Relaxed structures from a DFT study of interstitial O near the interface of amorphous Al2O3 on amorphous In3GaZn2O8

They can include metastable forms and reference structures, such as a clean host or a free molecule. Learned potentials proposed many of the starting structures, and made any amorphous part.

A periodic cell (Al104Ga20In60O317Zn40, charge -1, net moment 1 μB), relaxed in HSE06:
541
Lattice="11 11 0 -11 11 0 0 0 26.1985" pbc="T T T"
O -3.453 9.497 0.236
O 0.34 10.101 0.185
O 0.325 21.069 0.206
O 7.527 9.397 0.271
O -1.062 15.821 0.296
In -2.737 3.496 0.424
In -2.758 14.657 0.436
O 5.505 7.106 0.537
In 2.627 3.741 0.646
O -5.444 7.217 0.609
In 2.675 14.735 0.625
Zn -7.399 11.347 0.725
Zn -4.082 11.287 0.713
Zn 3.586 11.387 0.739
Zn 6.897 11.157 0.793
O -1.708 5.132 1.047
Ga -5.199 5.347 1.043
In 3.467 7.461 1.044
Ga -5.261 16.208 0.953
O 1.317 7.733 1.1
In -1.608 9.116 1.063
O -5.276 14.133 1.056
O 6.067 14.154 1.125
In 3.477 18.455 1.07
O 1.331 18.751 1.135
In -1.6 20.044 1.064
O 3.859 5.233 1.433
In 0.138 6.017 1.396
O 3.958 16.211 1.436
In 0.252 16.96 1.393
Zn 0.091 2.418 1.607
Zn 0.033 13.518 1.577
O -1.78 2.218 1.727
O -7.709 9.684 1.724
O 3.272 9.752 1.695
O -1.828 13.295 1.706
O -3.607 16.05 1.754
Zn -9.642 9.722 1.931
Zn 1.352 9.734 1.925
O -7.744 12.998 1.911
O 3.352 13.056 1.925
O 1.074 3.976 2.273
O 1.103 14.999 2.3
O -1.413 18.364 2.311
O -1.489 7.5 2.387
O -5.108 11.083 2.402
O 5.882 11.095 2.466
O 8.868 10.404 2.615
O -2.095 10.492 2.592
O -10.138 11.78 2.586
O 0.89 11.844 2.551
O -4.407 5.68 2.748
Zn -2.47 5.733 2.733
In -5.635 13.068 2.729
In 5.404 13.124 2.764
Zn -2.561 16.893 3.029
O -7.047 7.278 3.13
O 3.813 7.483 3.08
O 5.72 6.21 3.247
Zn 4.159 5.051 3.447
Zn 4.156 16.151 3.413
In -6.696 9.45 3.54
In 4.272 9.521 3.537
Ga -0.621 11.125 3.467
Ga 10.338 11.069 3.484
Ga -8.643 12.527 3.485
Ga 2.366 12.566 3.465
Zn -2.127 13.715 3.524
Zn -2.08 2.698 3.552
O 0.617 6.511 3.614
O 0.299 9.466 3.637
O 0.647 17.498 3.63
O 0.271 20.419 3.632
O -3.827 12.94 3.938
O -1.518 4.478 4.038
O 7.196 12.953 3.954
Ga -0.75 7.755 4.094
In -3.709 10.699 4.129
O -1.519 15.479 4.055
Ga -0.719 18.732 4.065
O -4.839 8.934 4.212
In 7.285 10.727 4.203
O -6.274 14.36 4.193
O 4.787 14.496 4.178
In 0.689 4.451 4.299
Zn 2.366 7.107 4.313
O -7.489 11.315 4.296
O 3.53 11.374 4.312
In 0.684 15.435 4.324
Zn 2.387 18.095 4.298
O 6.049 9.08 4.464
O -0.979 1.421 4.636
In -4.541 6.904 4.565
O -0.951 12.475 4.619
O 2.741 5.261 4.841
O 2.72 16.262 4.844
O -2.444 18.085 4.814
O 1.768 2.572 4.894
O 1.797 13.586 4.896
O -2.424 7.133 4.975
In 6.425 7.106 4.98
O -8.03 8.695 5.233
O 2.96 8.691 5.3
Zn 1.21 9.495 5.399
Zn 1.212 20.471 5.383
O -2.196 10.162 5.614
In -4.696 13.846 5.608
In 6.344 13.897 5.62
O -4.104 5.004 5.681
O 8.814 10.144 5.663
O -4.135 16.004 5.762
O -0.153 8.112 5.893
O -0.167 19.078 5.88
Zn -6.674 11.502 6.04
O -4.659 11.495 5.985
Zn 4.381 11.529 6.049
In -1.999 4.977 6.059
O 6.421 11.58 6.06
In -2.017 15.889 6.096
In 3.134 14.88 6.233
In 3.094 3.859 6.253
O 0.166 4.876 6.284
O -5.805 6.934 6.253
O 0.142 15.835 6.314
Zn 1.148 1.58 6.524
In -1.824 12.028 6.481
In 9.141 12.04 6.517
Zn 1.174 12.593 6.52
O 5.175 6.961 6.583
O -6.489 13.384 6.643
O 4.547 13.415 6.625
O -2.859 2.968 6.772
In -2.124 8.39 6.803
O -2.89 13.916 6.753
O -9.844 10.642 6.869
O 1.15 10.662 6.893
In -2.031 19.445 6.931
Zn 0.397 17.564 7.041
Zn 0.392 6.596 7.066
In -7.082 8.244 7.108
In 3.835 8.327 7.203
Zn -5.118 5.473 7.304
Zn -5.148 16.361 7.409
O -0.406 2.043 7.497
O -0.395 13.048 7.482
O -1.633 6.416 7.638
O -6.674 10.273 7.604
O 4.338 10.35 7.641
O -1.689 17.399 7.602
O 2.116 2.792 7.776
O 2.145 13.811 7.76
O 1.759 7.784 7.919
O 1.803 18.743 7.852
O -3.812 8.728 7.959
O 7.204 8.755 7.991
In -4.549 10.746 7.984
In 6.462 10.775 8.039
O 4.182 15.724 8.08
O 4.151 4.658 8.158
Ga 0.963 20.45 8.22
Ga 0.915 9.493 8.259
O -2.629 11.548 8.396
O 8.385 11.562 8.457
In -6.996 13.495 8.724
In 4.025 13.546 8.708
O -0.826 9.17 8.845
O -0.787 20.076 8.755
O -4.163 4.838 8.921
O -5.043 12.68 8.945
In -3.212 13.735 8.864
In 7.788 13.794 8.862
O 5.972 12.733 8.963
O -4.169 15.745 8.999
In 0.369 2.983 9.127
In 0.379 14.001 9.104
O -6.609 7.994 9.205
Zn -2.371 16.574 9.245
Zn -2.346 5.599 9.251
O 4.327 8.106 9.311
O -1.557 3.842 9.738
O -1.551 14.828 9.697
In -4.435 8.126 9.85
O -9.161 9.61 9.839
Zn 2.256 18.493 9.809
Zn 2.272 7.542 9.866
In 6.533 8.152 9.872
O 1.831 9.684 9.858
In -7.019 10.063 9.851
In 3.975 10.155 9.909
O -7.717 12.008 9.977
O 3.287 12.109 10.031
In 4.802 16.237 10.035
In 4.798 5.162 10.116
O -4.911 10.144 10.172
O 6.1 10.187 10.198
In -1.723 11.064 10.182
O -0.104 1.278 10.343
In 9.234 11.127 10.278
O -0.129 12.311 10.34
Ga -0.864 19.043 10.336
O 1.78 3.759 10.423
O -2.498 7.194 10.42
Ga -0.856 8.065 10.379
O 1.806 14.764 10.389
O -2.513 18.187 10.39
O 0.506 17.9 10.628
O 0.524 6.936 10.679
Zn -9.456 11.41 10.671
Zn 1.519 11.452 10.692
O 4.613 14.296 10.72
O -6.413 14.214 10.753
Zn -5.042 12.611 10.939
O -3.025 12.655 10.889
O 7.959 12.719 10.935
Zn 5.951 12.718 10.964
O 3.193 6.309 11.081
O -5.005 6.519 11.136
O 5.983 6.519 11.133
O 3.191 17.323 11.052
O -1.177 20.508 11.511
O -1.173 9.521 11.554
Ga -8.052 13.807 11.598
Ga 2.976 13.799 11.561
In 1.407 16.321 11.845
In -1.802 3.014 11.917
In 1.395 5.337 11.877
In -1.782 13.956 11.868
O -7.277 9.519 12.017
O 3.711 9.565 12.044
Zn -3.156 17.399 12.138
Zn -3.167 6.438 12.172
In -6.531 7.471 12.302
In 4.46 7.507 12.29
O -8.909 12.332 12.317
O 2.093 12.345 12.327
O -0.162 14.99 12.42
O -0.172 4.018 12.478
O -3.067 15.532 12.588
O -3.061 4.577 12.653
O 6.207 8.563 12.716
O -5.647 12.196 12.705
O 5.334 12.244 12.711
O -4.79 8.524 12.756
Zn -5.487 10.313 12.824
Zn 5.509 10.354 12.814
O 2.896 15.126 12.842
O 2.879 4.132 12.867
O -0.984 1.414 13.311
Ga -1.092 8.979 13.335
O -0.978 12.411 13.317
Ga -1.098 19.963 13.302
O -2.315 7.592 13.531
O -2.333 18.589 13.49
Ga 0.837 1.447 13.617
Ga 0.838 12.453 13.619
In -8.547 9.438 13.656
In 2.452 9.464 13.687
O 0.606 19.386 13.729
O 0.612 8.401 13.765
O 0.875 5.688 14.034
O 3.4 7.547 14.015
O 0.864 16.683 13.983
O 3.385 18.511 14.009
Al -0.052 15.224 14.144
Al -0.041 4.23 14.207
Ga -5.095 13.029 14.217
Ga 5.894 13.048 14.236
O -5.326 14.872 14.235
Al -3.501 4.222 14.32
O 5.665 14.89 14.276
Al -3.484 15.21 14.273
Zn 3.845 4.462 14.396
Zn 3.82 15.462 14.397
O -3.293 13.413 14.461
O 7.704 13.425 14.471
In -3.886 8.509 14.623
In 7.106 8.515 14.592
O -9.658 10.949 14.562
O 1.344 10.975 14.595
O -4.643 10.457 14.703
O 6.346 10.47 14.688
O 0.942 13.903 14.738
O 0.937 2.881 14.759
O 9.41 9.939 14.816
O -1.587 9.943 14.851
Al 0.731 18.09 14.94
Al 0.734 7.106 14.973
O -1.575 15.505 14.991
O -1.551 4.488 15.103
In -1.86 12.089 15.222
In 9.141 12.088 15.22
O -3.738 16.699 15.339
O -3.729 5.696 15.39
O -7.952 9.367 15.718
O 3.052 9.391 15.746
O -0.818 18.259 15.838
O 4.042 5.775 15.909
O -0.805 7.268 15.885
Al -7.385 7.618 15.859
Al 3.629 7.639 15.864
O 5.609 7.684 15.943
O -5.745 12.572 15.94
O 4.028 16.763 15.924
Al -2.043 16.963 15.926
Al -2.043 5.987 15.988
O -5.396 7.668 15.955
O 5.24 12.576 15.952
O 1.916 6.891 16.227
O 1.895 17.868 16.211
O 3.013 3.535 16.289
Al -1.247 8.976 16.333
Al -9.184 10.52 16.267
Al 1.815 10.54 16.3
Al -4.847 11.066 16.321
Al 6.143 11.068 16.309
O 3.001 14.529 16.294
Al -1.249 19.964 16.296
Al -5.256 5.848 16.413
Al 5.761 5.859 16.391
Al 1.223 2.649 16.53
Al 1.213 13.655 16.499
O -2.934 8.46 16.636
O 8.061 8.489 16.608
O -0.62 2.073 16.694
Al 2.372 5.202 16.701
O -0.619 13.083 16.671
Al 2.349 16.189 16.72
O -3.162 11.404 16.802
O 7.824 11.418 16.789
O -8.947 12.141 16.868
O 2.032 12.162 16.913
O 0.273 20.721 16.926
O 0.643 4.337 17.021
O 0.273 9.739 16.958
Al -6.458 13.873 16.959
Al 4.524 13.87 16.982
O 0.636 15.322 17.027
O -5.264 15.187 17.215
O 5.718 15.182 17.243
Al -1.237 3.607 17.366
O -5.519 9.838 17.393
O 5.483 9.849 17.394
Al -1.216 14.592 17.403
Al -4.485 8.267 17.498
Al 6.524 8.28 17.486
O -2.116 16.166 17.501
O -2.121 5.189 17.566
O -2.957 13.896 17.821
O 8.032 13.909 17.815
O -7.176 7.747 17.86
O 3.835 7.761 17.864
O -4.381 17.418 17.948
O -4.402 6.407 17.976
Al -3.75 4.473 18.126
Al -3.731 15.467 18.096
O -8.43 10.26 18.196
O 2.572 10.277 18.226
Al -6.938 9.402 18.334
Al 4.066 9.416 18.339
Al 7.897 12.255 18.341
Al -3.087 12.247 18.352
O -6.81 13.041 18.445
O 2.526 5.322 18.452
O 4.182 13.047 18.478
O 2.522 16.31 18.471
Al 0.821 9.656 18.7
Al -8.472 12.141 18.7
Al 2.516 12.158 18.748
Al 0.817 20.633 18.666
O 1.414 2.595 18.765
O 1.42 13.612 18.847
Al 2.681 6.984 18.95
Al 2.686 17.972 18.964
Al 1.073 4.398 19.071
O -4.546 11.623 19.138
Al 1.089 15.394 19.136
O -0.804 3.523 19.163
O 1.306 8.028 19.164
O -4.21 8.55 19.243
O 6.8 8.557 19.234
O 6.447 11.636 19.151
O -0.812 14.523 19.187
O 1.31 19.018 19.158
O -0.86 9.136 19.293
O 9.311 11.909 19.347
O -0.864 20.114 19.265
O 0.015 5.791 19.429
O -1.675 11.925 19.373
O 0.014 16.784 19.429
Al -0.132 1.873 19.505
O -10.233 11.23 19.536
O 0.779 11.257 19.576
Al -0.123 12.897 19.579
Al -3.814 6.827 19.703
Al -3.809 17.826 19.681
O -3.51 15.769 19.845
O -3.518 4.767 19.878
Al -1.586 5.072 19.935
Al -0.363 7.471 19.906
Al -0.356 18.463 19.911
O -2.101 6.841 20.026
Al -5.943 12.56 19.953
Al 5.053 12.564 19.985
Al -1.582 16.071 19.959
O -2.099 17.835 20.032
O -6.507 9.374 20.117
O 4.503 9.387 20.123
Al 9.456 10.381 20.244
Al -4.653 10.01 20.277
Al 6.345 10.014 20.274
Al -1.539 10.4 20.277
O -7.679 11.898 20.372
O 3.332 11.899 20.42
O 3.399 6.811 20.548
O 3.412 17.793 20.554
O 5.894 6.405 20.833
O 1.786 4.352 20.889
O -5.095 6.41 20.875
O -5.109 13.846 20.938
O -3.06 10.245 21.045
O 7.944 10.241 21.039
O 5.901 13.856 20.973
O 1.771 15.368 20.968
O 0.402 1.929 21.241
Al -6.197 7.795 21.283
Al 4.805 7.782 21.288
O -5.475 11.378 21.345
O 0.422 12.962 21.312
Al -4.89 15.644 21.283
Al 6.11 15.659 21.337
O 5.55 11.384 21.377
O -8.96 9.846 21.521
O 2.026 9.858 21.534
Al -7.244 10.502 21.455
Al 3.756 10.48 21.487
Al -10.079 11.217 21.453
Al 0.93 11.247 21.489
O -1.182 4.668 21.617
Al 2.907 5.524 21.634
O 0.117 7.458 21.616
O -1.151 15.637 21.614
O 0.141 18.451 21.613
O 10.377 10.428 21.721
O -0.62 10.469 21.75
Al 2.921 16.529 21.677
O -4.849 8.811 21.925
O 6.146 8.809 21.93
Al 1.314 3.127 22.064
O 4.32 4.583 22.169
Al 1.279 14.175 22.198
O 4.346 15.594 22.216
Al -4.512 12.663 22.292
Al 6.51 12.686 22.296
Al 1.654 8.199 22.377
Al 1.675 19.186 22.38
Al 0.081 5.791 22.512
O 3.593 8.353 22.546
Al 0.102 16.777 22.543
O -7.393 8.307 22.565
Al -3.485 9.616 22.638
Al 7.521 9.601 22.625
O -2.87 13.28 22.645
O 8.164 13.319 22.682
O -3.845 4.874 22.846
O 1.859 6.346 22.792
O -3.833 15.867 22.756
O 1.878 17.364 22.82
O -8.295 13.415 22.936
Al -2.199 15.093 22.934
Al -2.193 4.144 22.979
O 2.722 13.476 23.037
O 0.606 4.077 23.326
O -7.076 10.93 23.255
O 3.943 10.951 23.293
Al -0.59 10.066 23.448
O -10.026 11.447 23.398
O 0.994 11.455 23.43
O 0.585 15.147 23.443
Al -0.595 21.002 23.413
O -2.057 8.956 23.457
O -4.061 11.085 23.513
O 6.997 11.094 23.53
Al -6.91 14.384 23.45
Al 4.146 14.406 23.52
O -2.076 19.916 23.452
O -5.482 13.364 23.631
O -1.233 5.927 23.738
O 5.582 13.37 23.674
O -1.238 16.941 23.705
O 0.697 8.845 23.841
Al -8.394 11.881 23.846
O 0.72 19.845 23.844
O 4.988 6.5 23.948
Al 2.618 11.909 23.873
O -6.028 6.447 24.089
Al -4.473 5.793 24.248
Al -6.899 7.914 24.195
Al 4.107 7.943 24.168
Al 8.566 12.553 24.247
Al -4.511 16.733 24.162
Al -5.645 10.814 24.3
Al 5.39 10.812 24.316
Al -2.41 12.664 24.282
Al -1.792 7.43 24.386
Al -1.813 18.391 24.394
O 9.806 11.322 24.547
O -1.694 14.348 24.501
O -1.666 3.378 24.595
O -1.192 11.386 24.573
O -3.485 7.169 24.811
O -5.662 9.112 24.785
O 5.366 9.107 24.788
O -3.494 18.061 24.83
Al 0.075 3.825 24.966
O -7.097 14.367 25.212
Al -0.029 15.077 25.162
Al 0.502 0.586 25.339
O 2.783 8.073 25.306
O 4.089 14.37 25.3
O 2.786 19.073 25.335
Al 0.495 11.696 25.369
O -4.561 15.495 25.413
O -8.687 11.597 25.516
O 2.32 11.695 25.547
Al -5.346 13.624 25.517
O -4.359 4.686 25.623
Al 0.977 8.449 25.598
O 7.473 12.779 25.63
Al 5.714 13.542 25.582
Al 0.986 19.419 25.603
O -3.556 12.854 25.652
O -0.777 18.813 25.744
O 0.414 2.298 25.844
O -0.782 7.81 25.77
Al 6.499 8.165 25.788
Al -4.489 8.259 25.798
O 5.203 11.734 25.828
O -5.839 11.759 25.781
O 0.433 13.41 25.86
O 1.376 16.03 25.933
O 1.026 4.91 25.975
